formula  space group  system  method  remark  result
O3 S3 Ti4  C2  -  PBEsol  -  net spin moment 0.06 Bohr magnetons per atom
BaTe3  P-421m  -  PBEsol  -  minimum optical phonon frequency ω_min at the Γ point (imaginary modes negative) 23.53 cm-1
Be1 O6 Zn5  P31m  -  PBEsol  -  enthalpy of formation -1.67 eV per atom
ordered Rb0.5K1.5S  P-4m2  -  PBEsol  -  hole conductivity effective mass (directional harmonic mean) 2.681 m_0; modulus of rigidity (Hill average) 9.24 GPa; VRH Young's modulus 24.00 GPa; c11 31.86 GPa; c12 15.55 GPa
Pb3 S1 Sn1 Te3  R3m  +2% uniaxial strain along [0001]  LDA  without LO-TO splitting  highest optical phonon frequency at Γ 187 cm-1
Ba2 Cu3 Se5  Cmmm  -  vdW-DF-cx  -  enthalpy of formation -0.82 eV per atom
silicon(IV) bromide (SiBr4)  I-43m  -  PBE0-1/3  -  calculated E_gap 7.02 eV
C3 Lu4  I-43d  on the lattice of Sc4C3  PBEsol  without LO-TO splitting  highest optical phonon frequency at Γ 616 cm-1
Al3 B1 P3 Sb1  Amm2  -  PBEsol  -  enthalpy of formation -0.28 eV per atom
Cr1 Fe1 Mn2 Ti2  C2/m  -  MACE-MPA-0 (machine-learned potential)  -  compression modulus 176 GPa
ordered BiSeI0.5Br0.5  Pm  +2.4% uniaxial strain along [001], other dimensions held  HSE06+D3  -  calculated E_gap 1.89 eV
Be1 Br1 I3 Zn1  P1  -  LDA  doubtful  hole conductivity effective mass (directional harmonic mean) 1.647 m_0